HSE06 predicts that the (001) surface of YBiO4 (P2/c) (5.4 Å film) has a surface energy γ of 0.90 J m⁻².
PET-OMat-S (machine-learned potential) predicts that a (001) slab of Ag4Si (No. 114) (8.6 Å film) has a surface energy γ of 0.94 J m⁻².
GGA-PBEsol gives a (001) slab of Pd5S2 (No. 15) (10.7 Å film) a surface energy γ of 0.88 J m⁻².
GAM gives the (101) surface of V8Pt (I4/mmm) (5.7 Å film) (remark: doubtful: it includes the strain energy of another functional's geometry) a surface energy γ of 3.25 J m⁻².
HSEsol predicts that a (001) slab of Hf4NbN4 (No. 87) (6.8 Å film) (remark: doubtful: it includes the strain energy of another functional's geometry) has a surface energy γ of 1.94 J m⁻².
HSEsol+SOC gives a (001) slab of Ca2BiF (No. 129) (8.8 Å film) (remark: doubtful: it includes the strain energy of another functional's geometry) a surface energy γ of 0.49 J m⁻².
PET-OMat-S (machine-learned potential) predicts that a (101) slab of CaNi2Cu4 (No. 139) (11.3 Å film) has a surface energy γ of 1.53 J m⁻².
HISS predicts that the (001) surface of K2ZnF4 (I4/mmm) (13.0 Å film) (remark: doubtful: it includes the strain energy of another functional's geometry) has a surface energy γ of 0.21 J m⁻².
PET-OMat-S (machine-learned potential) gives a (10-10) slab of ScPdGa (No. 189) (6.3 Å film) a surface energy γ of 1.48 J m⁻².
GGA-PBEsol gives a (100) slab of ScPt2Zn (No. 119) (3.8 Å film) a surface energy γ of 1.55 J m⁻².
rMS-RPBEl gives a (110) slab of MgYPdAu (No. 216) (7.2 Å film) (remark: doubtful: it includes the strain energy of another functional's geometry) a surface energy γ of 0.96 J m⁻².
HSE06 predicts that a (010) slab of Y2IrNi (No. 38) (7.7 Å film) (remark: doubtful: it includes the strain energy of another functional's geometry) has a surface energy γ of 1.36 J m⁻².
GGA-PBEsol gives a (001) slab of AgCuAu2Sn2 (No. 71) (13.5 Å film) a surface energy γ of 0.77 J m⁻².
r2SCAN+SOC gives a (11-20) slab of ordered K0.5Na0.5HgBr3 (No. 148) (3.6 Å film) (remark: doubtful: it includes the strain energy of another functional's geometry) a surface energy γ of 0.09 J m⁻².
r²SCAN gives a (110) slab of MnCo3Ga4 (No. 123) (9.9 Å film) a surface energy γ of 1.41 J m⁻².
HSE06 gives a (10-10) slab of YPtSn (No. 189) (12.9 Å film) (remark: doubtful: it includes the strain energy of another functional's geometry) a surface energy γ of 1.39 J m⁻².